First-principles data

With r2SCAN+D3(BJ), we obtain for monoclinic Sb8Se5STe6 [Cm, monoclinic] a mean electron mass of 0.18 electron masses.